Simulation summary

[HSE06] Ca6Ti11SbO24 (Cm): density of states within about 0.4 eV of the Fermi level = 0.243 states/eV per atom
[HISS] intermetallic NbCo3Ni3Al (Amm2, no. 38), substitutional germanium on the aluminum site, 1 in 4 (remark: doubtful: the cell isn't fully relaxed): density of states within about 0.4 eV of the Fermi level = 0.312 states/eV per atom, spin polarisation near the Fermi level = -13.16 %, net spin moment of the cell = 21.3 μB, largest spin moment on one atom = 1.970 μB
[GGA-PBEsol] magnesium silver aluminum telluride Mg2AgAlTe4 (I-42m, no. 121), substitutional titanium on the aluminum site, 1 in 5: theoretical widest gap near the Fermi level = 1.139 eV, theoretical gap between filled and empty levels = 0.108 eV
[GGA-PBEsol] (010)-oriented ZnCd3Se3Te surface (Cm, no. 8), 4.3 Å film: surface energy = 0.25 J/m²
[optB88-vdW] Al5N2PSbAs (Cm) (remark: doubtful: it includes the strain energy of another functional's geometry): energy of mixing from Al5N2PAs2 and Al5N2PSb2 in the Imm2 structure = 20.13 meV/atom
[PET-OMat-S (machine-learned potential)] hcp Fe (P63/mmc, no. 194), ruthenium substitutional, 1 in 36: substitution energy = 0.26 eV
[HSE06] intermetallic Mg2Rh (Cmcm, no. 63), neutral nitrogen in an interstitial position, 36-atom cell: density of states within about 0.4 eV of the Fermi level = 0.227 states/eV per atom
[LDA (VWN)] intermetallic Ni2In3 (P-3m1, no. 164), substitutional iridium on the indium site (6-fold site), 1 in 18: density of states within about 0.4 eV of the Fermi level = 0.496 states/eV per atom
[r²SCAN] Sc2ZrNiAu2Al3 (Amm2), (010) surface, 18.7 Å film: density of states within about 0.2 eV of the Fermi level = 0.585 states/eV per atom
[GGA-PBEsol] InAl3N3P (Pm), neutral Al vacancy (site 1 of 3), 32-atom cell (remark: doubtful: the moment doesn't fit the electron count, so bands are partly filled on this k-mesh): theoretical gap between filled and empty levels = 0.000 eV
[r²SCAN] lanthanum nickel zinc oxide La2NiZnO6 (C2/m, no. 12), neutral oxygen vacancy defect (5-fold site), 40-atom cell, from the pure elements: formation energy = 2.61 eV
[HSE06] intermetallic Sc4AgCu (P4/mmm, no. 123): density of states within about 0.2 eV of the Fermi level = 0.685 states/eV per atom, spin polarisation near the Fermi level = 1.71 %, largest spin moment on one atom = 0.407 μB
[HSE06] delta-Pd2Al3 (P-3m1), (10-10) surface, 18.2 Å film: theoretical band gap = 0.00 eV
[GGA-PBEsol] Pb3SnS4 (P21/m), Li substituting for Pb (site 2 of 3), 1 in 12 (remark: doubtful): substitution energy = -0.77 eV
[HSE06] intermetallic La6RhCo2 (P-31m, no. 162) (remark: doubtful: it includes the strain energy of another functional's geometry): formation energy = -0.14 eV per atom
[vdW-DF-cx] calcium copper zinc silicide Ca2CuZn4Si3 (C222, no. 21), substitutional tin on the silicon site (4-fold site), 1 in 9: density of states within about 0.4 eV of the Fermi level = 0.266 states/eV per atom
[r²SCAN] GeSi5 (C2), neutral Ge-on-Si antisite (site 1 of 6), 48-atom cell: mean outward shift of the defect site's first shell of neighbours = 0.039 Å, largest shift of a host atom = 0.040 Å
[r²SCAN] calcium zirconium phosphide CaZrP (P4/nmm, no. 129): lattice constant a = 4.137 Å, lattice constant c = 7.747 Å, density = 4.065 g/cm³, mean distance to the nearest neighbour = 2.900 Å, shortest distance between two atoms = 2.835 Å
[r2SCAN+rVV10] NaLa2TlTe4 (P2/m): theoretical widest gap near the Fermi level = 1.356 eV, theoretical gap between filled and empty levels = 1.356 eV
[GGA-PBEsol] praseodymium manganese germanide PrMnGe (P4/nmm, no. 129), (100) surface plane, 4.0 Å film: spin polarisation near the Fermi level = 65.01 %, largest spin moment on one atom = 2.746 μB
[GGA-PBEsol] intermetallic NbNi2, slab model of the (001) surface, about 11 Å thick (on the ordered crystal's own axes): lattice constant a = 4.466 Å, lattice constant b = 7.778 Å, mean distance to the nearest neighbour = 2.489 Å, height between the outermost atoms = 8.851 Å
[GFN1-xTB (tight binding)] Pb4STe2Se (I4/mmm, no. 139) (remark: doubtful: the cell and its end members may not have kept one structure): energy of mixing from Pb4STe3 and Pb4SSe3 in the P4/mmm structure = 10.95 meV/atom
[HSE06] SnPb7S6Se2 (P2/m, no. 10), substitutional chlorine on the sulfur site (next to 4 Pb and 2 Sn), 1 in 12: theoretical widest gap near the Fermi level = 0.659 eV, theoretical gap between filled and empty levels = 0.000 eV
[r²SCAN] MoSi2-type PdTi2 (I4/mmm, no. 139), substitutional niobium on the titanium site, 1 in 18: density of states within about 0.4 eV of the Fermi level = 0.718 states/eV per atom